- Sc₃CoPd₂ in No. 123: BLYP D(E) averaged from about 0.2 eV below to about 0.2 eV above E_F 0.596 states/eV per atom, spin polarisation in the vicinity of the Fermi level 7.37 %, largest on-site spin moment 0.776 μB
- Cu₃In in No. 221: r2SCAN D(E) averaged from about 0.2 eV below to about 0.2 eV above E_F 0.281 states/eV per atom, average Fermi velocity 11.75 10⁵ m/s, direction-averaged Drude plasma frequency 8.951 eV, ρ × λ (directional average) 7.689 10⁻¹⁶ Ω m²
- Si5C in P3m1, at 4 GPa: HSEsol D(E) averaged from about 0.2 eV below to about 0.2 eV above E_F 0.050 states/eV per atom
- YCu₅Te in No. 123, on the lattice of YPd5Te: PBEsol D(E) averaged from about 0.2 eV below to about 0.2 eV above E_F 0.455 states/eV per atom
- Mg₂Cu₃S₄Te in No. 160: HLE17 D(E) averaged from about 0.2 eV below to about 0.2 eV above E_F 0.731 states/eV per atom
- BaCuGaSi₂ in No. 119: LAK D(E) averaged from about 0.2 eV below to about 0.2 eV above E_F 0.187 states/eV per atom
- BaRuAs in P4/nmm, on the lattice of BaRuP: AM05 D(E) averaged from about 0.2 eV below to about 0.2 eV above E_F 0.763 states/eV per atom
- YLaSi₂ in No. 38, on the lattice of CaLaSi2: LDA D(E) averaged from about 0.2 eV below to about 0.2 eV above E_F 0.699 states/eV per atom, average Fermi velocity 3.158 10⁵ m/s
- rock-salt InP in Fm-3m: GAM D(E) averaged from about 0.2 eV below to about 0.2 eV above E_F 0.583 states/eV per atom, average Fermi velocity 6.028 10⁵ m/s, direction-averaged Drude plasma frequency 5.697 eV, ρ × λ (directional average) 10.96 10⁻¹⁶ Ω m²
- HfPtNiZn in No. 216, +2% biaxial strain in the (111) plane, other dimensions held: LDA D(E) averaged from about 0.2 eV below to about 0.2 eV above E_F 0.572 states/eV per atom, average Fermi velocity 5.062 10⁵ m/s, strain energy E_s 14.86 meV atom⁻¹, avg. in-plane stress (+ = tension) 7.880 GPa
- Ti₄ZnInN₂ in No. 187, -3% uniaxial strain along [1-100]: AM05 D(E) averaged from about 0.2 eV below to about 0.2 eV above E_F 0.481 states/eV per atom
- ZrAuCl6 in P-1: rVV10 D(E) averaged from about 0.2 eV below to about 0.2 eV above E_F 0.588 states/eV per atom, G_H 11.72 GPa, Young's modulus (Voigt–Reuss–Hill average) 30.55 GPa, VRH Poisson's ratio 0.303